According to rev-vdW-DF2, Sn(NO3)4(s) (molecular crystal, space group P21/c, Z = 4 in the primitive cell) (remark: this method missed its lab check on differences between like compounds) has a change in zero-point energy on sublimation of -3.5 kJ/mol.
At the harmonic transition-state theory on rev-vdW-DF2 level, the reaction step IrCl(CO)3* + Al(CH3CH(CH2)CH3)2* → Ir(CO)3* + Al(CH3CH(CH2)CH3)2Cl* on IrAl(110) with both Al and Ir in the terminating layer (remark: this method missed its lab check on barriers; only an estimate, as no saddle converged) shows a log10 of the forward rate constant in s⁻¹ (200 °C, per site at unit coverages) of 13.0, a log10 of the forward rate constant in s⁻¹ (300 °C, per site at unit coverages) of 13.1 and a log10 of the forward rate constant in s⁻¹ (400 °C, per site at unit coverages) of 13.1.
At the PBEsol on r²SCAN geometries level, Cu solute in Ta (space group Im-3m, No. 229) (remark: the same calculation in r2SCAN missed its lab check) shows an equilibrium activation energy of diffusion as an interstitial, from its most stable site of 3.09 eV.
At the transition-state theory on optB88-vdW//r²SCAN+rVV10 level, the reaction O-H* + Ru(acac)3 → O-Ru(acac)2* + Hacac (Ru(acac)3 = tris(acetylacetonato)ruthenium) at a full inhibitor layer of bis(dimethylamino)dimethylsilane (bound by SiMe2(NMe2)2 + H* → SiC4H12N* + C2H7N; 2.1 per nm²) on amorphous SiO2 film surface with an areal OH density of 4.1/nm² (1.45 nm² supercell, gas pressure 10 Pa) (remark: not checked against measurements; crowded by its periodic images; one patch of a glass that a learned potential made; the slab has a lower form; with estimated vibrations) shows a Arrhenius activation energy of the reaction from the adsorbed state (250 °C) of 3.08 eV and a log10 of the rate constant of the reaction from the adsorbed state in s⁻¹ (250 °C) of -19.2.
At the HSE06 on r²SCAN geometries level, an O atom (neighbours Zn at 1.92 Å (which has 3 O), Zn at 2.02 Å (4 O), Zn at 2.11 Å (4 O), In at 2.12 Å (5 O); 3.0 Å from the defect) at an O vacancy holding one H (charge +1; as H on metal; the missing O was bonded to 1 Ga and 2 Zn; nearest metals Ga at 1.8 Å, Zn at 2.1 Å, Zn at 2.8 Å, In at 3.1 Å and Ga at 3.7 Å) in low-density amorphous InGaZnO4 (4.75 g/cm³) (remark: such values missed their lab check; a learned potential made the glass) shows a quadrupole coupling C_Q of ¹⁷O of -1.82 MHz and a field-gradient asymmetry η of 0.64.
According to RPBE//rev-vdW-DF2, H2 on the Al/Ni-terminated (110) surface of NiAl (remark: the same calculation in rev-vdW-DF2 missed its lab check) has an adsorption energy (negative if bound) of 0.01 eV.
According to optB88-vdW//r²SCAN+rVV10, tetrakis(ethylmethylamido)hafnium adsorbed on a full inhibitor layer of bis(dimethylamino)dimethylsilane (bound by SiMe2(NMe2)2 + H* → SiC4H12N* + C2H7N; 1.7 per nm²), less one molecule per cell, on amorphous HfO2 film surface with an areal OH density of 6.7/nm² (1.19 nm² surface unit cell) (remark: not checked against measurements; crowded by its periodic images; one patch of a glass that a learned potential made) has a molecular adsorption energy (negative if bound) of -1.85 eV.
According to CCSD(T)//ωB97X-D3(BJ), gaseous RuH (name: ruthenium monohydride) (remark: not checked against measurements) has a vertical electron affinity of 0.73 eV, an adiabatic electron affinity of 0.74 eV and an anion vertical detachment energy of 0.73 eV.
According to CCSD(T)//ωB97X-D3(BJ), the reaction Si(SH)2(g) + e⁻ → Si(SH)(g) + SH⁻(g) (remark: not checked against measurements) has a thermochemical threshold energy at 0 K of 1.27 eV.
At the hybrid DFT (HSE06) level, monoclinic Hf0.5Zr0.5O2, space group P21/c, doped with yttrium (12.5% of cation sites) and containing 3.12% compensating oxygen vacancies (fully relaxed, single Hf14Zr14Y4O62 SQS) (remark: not checked against measurements) shows a shortest edge of the pseudocubic cell of 5.182 Å, a middle edge of the pseudocubic cell of 5.209 Å and a longest edge of the pseudocubic cell of 5.334 Å.
According to ωB97X-D3(BJ), gaseous WCl3⁺ (triplet, cation of: tungsten trichloride) (remark: a ground state's spin is unsure) has a zero-point energy of 0.101 eV.
At the transition-state theory on ωB97M(2)//PBE0-D3(BJ) level, the gas-phase reaction Al(iBu)Cl2 → AlHCl2 + Me2C=CH2 (remark: not checked against measurements) shows a log10 of the high-pressure rate constant in s⁻¹ (200 °C) of -1.7, a log10 of the high-pressure rate constant in s⁻¹ (300 °C) of 0.8 and a log10 of the high-pressure rate constant in s⁻¹ (400 °C) of 2.5.
At the optB86b-vdW on r²SCAN geometries level, Na solute in MoSi2 (space group I4/mmm, No. 139) (chemical-potential range limited by precipitation of the pure elements or by vacancies forming spontaneously, without other compounds as competing phases) (remark: the same calculation in r2SCAN missed its lab check; may not be converged with the cell's size; this route is in doubt) shows an equilibrium activation energy of diffusion by Si vacancies, from its most stable site (Mo-rich) of 2.56 eV and an equilibrium activation energy of diffusion by Si vacancies, from its most stable site (Si-rich) of 3.31 eV.
At the r²SCAN-D4//ωB97X-D3(BJ) level, cleavage of the FeI(CO)2–CO bond in gas-phase FeI(CO)3 (remark: not checked against measurements; a ground state's spin is unsure) shows a bond dissociation energy at 0 K of 1.44 eV.
According to PBE0-D3(BJ) on r²SCAN+rVV10 geometries, the reaction Hf-N + HF → Hf-F + H-N of one molecule with one Hf-N bond in Hf2Si2O5N2 in non-crystalline form (at one 2.12 Å bond picked for a low product, with the attacked Hf bonded to 3 N and 3 O, and the leaving N to 2 Si and 1 Hf at angles of 121° and 123° to the bond) (remark: a learned potential made the glass; the molecule splits at another bond first; the attacked bond doesn't fully break) has a calculated gap of the cell at Γ (in the product) of 4.87 eV.
According to RPBE, In segregated at the Σ9 (221)[1-10] symmetric tilt grain boundary in bcc Mo (one segregated atom for every 0.89 nm² of boundary) (remark: only its sign in r2SCAN was checked against measurements) has a Rice-Wang change in the work of separation per solute atom (negative if embrittling) (solute at its most stable site on either fracture surface) of -1.34 eV.